Computed values

With r2SCAN+rVV10, we obtain for CsKGeS$_{3}$ in C2/m an energy offset between the first and second valence bands of 0.00 eV.
With r2SCAN+rVV10, we obtain for K$_{2}$TlVTe$_{4}$ in I$\bar{4}$2m an energy offset between the first and second valence bands of 0.03 eV.
Calculations on Rb2LiAlAs2 in Ibam with r2SCAN+rVV10 yield an energy offset between the first and second valence bands of 0.26 eV.
Calculations on K$_{2}$Pd$_{3}$Se$_{4}$ in Fddd with r2SCAN+rVV10 yield an energy offset between the first and second valence bands of 0.00 eV.
Calculations on Cs$_{2}$Sc$_{2}$HfSe$_{6}$ in C2/m with r2SCAN+rVV10 yield an energy offset between the first and second valence bands of 0.00 eV.
With DFT-r2SCAN, we obtain for NaPrFeH$_{6}$ in P3m1 an energy offset between the first and second valence bands of 0.37 eV.
With r2SCAN+rVV10, we obtain for C$_{14}$H$_{16}$N$_{4}$S$_{2}$Si in P$\bar{1}$ an energy offset between the first and second valence bands of 0.09 eV.
With r2SCAN+rVV10, we obtain for C$_{15}$H$_{20}$O$_{4}$S in P$\bar{1}$ an energy offset between the first and second valence bands of 0.24 eV.
With r2SCAN+rVV10, we obtain for Ca$_{4}$PSe$_{2}$Br in P2/m an energy offset between the first and second valence bands of 0.13 eV.
With DFT-r2SCAN, we obtain for SbO(PO$_{4}$) in C2/c an energy offset between the first and second valence bands of 0.06 eV.
Calculations on Y$_{2}$Zr$_{2}$O$_{5}$S$_{2}$ in I4/mmm with DFT-r2SCAN yield an energy offset between the first and second valence bands of 0.00 eV.
Calculations on CsK$_{2}$AsF$_{6}$ in P2$_{1}$/c with DFT-r2SCAN yield an energy offset between the first and second valence bands of 0.00 eV.
With DFT-r2SCAN, we obtain for rhombohedral Pb₄LuSb₃O₁₃ in R3m, rhombohedral an energy offset between the first and second valence bands of 0.03 eV.
Calculations on tricalcium uranate (Ca$_{3}$UO$_{6}$) in P2$_{1}$/c with DFT-r2SCAN yield an energy offset between the first and second valence bands of 0.02 eV.
Calculations on CaYCuTe$_{3}$ in Cmcm with r2SCAN+rVV10 yield an energy offset between the first and second valence bands of 0.01 eV.
Calculations on Ba3Dy4O9 in R32 with DFT-r2SCAN yield an energy offset between the first and second valence bands of 0.02 eV.
With r2SCAN+rVV10, we obtain for NaCaYCl$_{6}$ in P$\bar{3}$1c an energy offset between the first and second valence bands of 0.02 eV.
With r2SCAN+rVV10, we obtain for tetradymite (Bi$_{14}$Te$_{13}$S$_{8}$) in R$\bar{3}$ an energy offset between the first and second valence bands of 0.36 eV.
With DFT-r2SCAN, we obtain for MgZnW$_{2}$N$_{4}$ in P$\bar{3}$m1 an energy offset between the first and second valence bands of 0.95 eV.
Calculations on CaPb$_{4}$S$_{5}$ in Immm with r2SCAN+rVV10 yield an energy offset between the first and second valence bands of 0.41 eV.
With r2SCAN+rVV10, we obtain for Cs$_{2}$HfI$_{5}$Cl in I4mm an energy offset between the first and second valence bands of 0.00 eV.
With r2SCAN+rVV10, we obtain for CH$_{4}$N$_{5}$Cl in Cc an energy offset between the first and second valence bands of 0.00 eV.
With DFT-r2SCAN, we obtain for Ti$_{2}$Rh$_{2}$SbAs in Pm an energy offset between the first and second valence bands of 0.00 eV.
Calculations on BaSn$_{3}$S$_{4}$ in Pm with r2SCAN+rVV10 yield an energy offset between the first and second valence bands of 0.44 eV.